Calculated properties

Crystal	Space group	Case	Functional	Remark	Result
NiAuZn2Ge2	R3m, rhombohedral	-	DFT (PBEsol)	-	electronic density of states near the Fermi level (within about 0.2 eV) 0.370 states/eV per atom
SrCaAl2O6	P4/mmm	+1.5% uniaxial strain along [001], other dimensions held	DFT-LDA	-	electronic density of states near the Fermi level (within about 0.2 eV) 0.645 states/eV per atom
In2GaNAs2	P3m1, trigonal	-	DFT (PBEsol)	-	electronic density of states near the Fermi level (within about 0.2 eV) 0.123 states/eV per atom
FeS	P63mc, hexagonal	-	PW91	doubtful	electronic density of states near the Fermi level (within about 0.2 eV) 1.039 states/eV per atom; average electron speed at the Fermi level 2.713 10⁵ m/s
NiAs-type MoN	-	-	DFT (PBEsol)	-	electronic density of states near the Fermi level (within about 0.2 eV) 0.467 states/eV per atom; average electron speed at the Fermi level 7.085 10⁵ m/s
ε-Cu3Sn	Pmmn, orthorhombic	+1.2% equibiaxial strain in (001)	DFT (PBE)	-	electronic density of states near the Fermi level (within about 0.2 eV) 0.264 states/eV per atom
Ni3Sn4	C2/m, monoclinic	-	WC	-	electronic density of states near the Fermi level (within about 0.2 eV) 0.443 states/eV per atom
NiO	-	sheet, -0.75% biaxial strain in its plane	DFT-LDA	-	electronic density of states near the Fermi level (within about 0.2 eV) 0.777 states/eV per atom; spin polarization P close to the Fermi level -32.39 %; maximum local spin moment 0.761 μ_B
W5Co3Pt2	P4/mmm, tetragonal	shear strain of +4.5% between the [001] and [100] directions	DFT (PBE)	-	electronic density of states near the Fermi level (within about 0.2 eV) 0.685 states/eV per atom; E_strained − E_unstrained 15.98 meV/atom; stress in shear 7.939 GPa
WSe3	P4/nmm, tetragonal	-	revPBE	doubtful	electronic density of states near the Fermi level (within about 0.2 eV) 0.325 states/eV per atom
PtNi3Al4	Pm, monoclinic	+3% [010] uniaxial strain	SCAN	-	electronic density of states near the Fermi level (within about 0.2 eV) 0.355 states/eV per atom
TaMoCuAl5	P4/mmm, tetragonal	-3% equibiaxial strain in (001)	r2SCAN meta-GGA	-	electronic density of states near the Fermi level (within about 0.2 eV) 0.277 states/eV per atom; E_strained − E_unstrained 32.93 meV/atom; half-trace of the in-plane stress tensor (compression negative) -12.51 GPa
L10 PtPd	P4/mmm	-0.5% biaxial strain in the (001) plane	rVV10	-	electronic density of states near the Fermi level (within about 0.2 eV) 1.987 states/eV per atom; E_strained − E_unstrained 0.502 meV/atom; half-trace of the in-plane stress tensor (compression negative) -0.901 GPa
HfPtSi2	Pmc21	-3.6% biaxial strain in the (010) plane	PBE+SOC	-	electronic density of states near the Fermi level (within about 0.2 eV) 0.470 states/eV per atom
MoAl3	P4/mmm, tetragonal	lattice parameters set to CoAl3 values	DFT (PBEsol)	-	electronic density of states near the Fermi level (within about 0.2 eV) 0.547 states/eV per atom; average electron speed at the Fermi level 5.242 10⁵ m/s
Na6ZnCd2	C2/m, monoclinic	-	DFT (PBEsol)	-	electronic density of states near the Fermi level (within about 0.2 eV) 0.485 states/eV per atom
WAlN2	P3m1, trigonal	+1.2% equibiaxial strain in (0001)	r2SCAN meta-GGA	-	electronic density of states near the Fermi level (within about 0.2 eV) 0.666 states/eV per atom; average electron speed at the Fermi level 2.358 10⁵ m/s; E_strained − E_unstrained 4.521 meV/atom; half-trace of the in-plane stress tensor (compression negative) 5.588 GPa
ZrTa3Si4	Pmm2, orthorhombic	-	SCAN	-	electronic density of states near the Fermi level (within about 0.2 eV) 0.391 states/eV per atom
NbRu	P-6m2	-	DFT (PBE)	-	electronic density of states near the Fermi level (within about 0.2 eV) 1.138 states/eV per atom; average electron speed at the Fermi level 4.134 10⁵ m/s
TaAsCl	-	freestanding sheet, uniaxial Δa/a0 = +3.2%, with a the shortest lattice vector	DFT (PBEsol)	doubtful: the cells may differ in a second way, such as a distortion that only some of them made, so their differences needn't come from the stated change	electronic density of states near the Fermi level (within about 0.2 eV) 0.395 states/eV per atom; E_strained − E_unstrained -9.403 meV/atom; uniaxial membrane stress (negative in compression) -1.306 N/m
TiVO4	Cmmm	-	DFT (PBE)	-	electronic density of states near the Fermi level (within about 0.2 eV) 0.488 states/eV per atom; spin polarization P close to the Fermi level 99.63 %; maximum local spin moment 0.953 μ_B
AuCrTe2	P-3m1	-	DFT (PBE)	-	electronic density of states near the Fermi level (within about 0.2 eV) 0.356 states/eV per atom; average electron speed at the Fermi level 5.176 10⁵ m/s; spin polarization P close to the Fermi level 28.51 %; maximum local spin moment 3.218 μ_B
Co4InBi	P-6m2, hexagonal	under 3 GPa pressure	DFT (PBEsol)	-	electronic density of states near the Fermi level (within about 0.2 eV) 1.688 states/eV per atom; spin polarization P close to the Fermi level -58.62 %; maximum local spin moment 1.204 μ_B
ordered In0.75Ga0.25P	I-42m, tetragonal	-	vdW-DF-cx	-	electronic density of states near the Fermi level (within about 0.2 eV) 0.374 states/eV per atom